DFT results

hybrid DFT (HSE06) gives O on As's site near the interface of Al2O3 on As-terminated In0.5Ga0.5As(001) (9.4 Å into the In0.5Ga0.5As from interface 2, the lower As-terminated (001) face of In0.5Ga0.5As against Al2O3, at a site bonded to 2 Ga + 2 In) (remark: one site in one model; one charge is only metastable; this method missed its lab check) a transition level above valence band of In0.5Ga0.5As (+1/0) of 0.87 eV, a transition level below conduction band of In0.5Ga0.5As (+1/0) of -0.35 eV, a transition level above valence band of amorphous Al2O3 (+1/0) of 4.46 eV, a transition level below conduction band of amorphous Al2O3 (+1/0) of 0.98 eV, a transition level above valence band of In0.5Ga0.5As (+1/-1) of 0.72 eV and a transition level below conduction band of In0.5Ga0.5As (+1/-1) of -0.20 eV. DFT (r2SCAN) predicts that near-interface Ga_As in the pseudomorphic In0.5Ga0.5As/InP(001) heterostructure (3.8 Å into In0.5Ga0.5As from interface 1, local environment 2 Ga + 2 In) (remark: one site in one model; one charge is only metastable; the same calculation in HSE06 missed its lab check) has a transition level above valence band of In0.5Ga0.5As (+1/0) of -0.17 eV, a transition level above valence band of In0.5Ga0.5As (0/-1) of 0.21 eV and a transition level above valence band of In0.5Ga0.5As (-1/-2) of 0.55 eV.